the lithium titanium vanadium oxide Li$_{4}$Ti$_{2}$V$_{3}$O$_{10}$ [P-1, No. 2] was studied in r2SCAN+U, where its bulk modulus B$_{0}$ equals 113 GPa.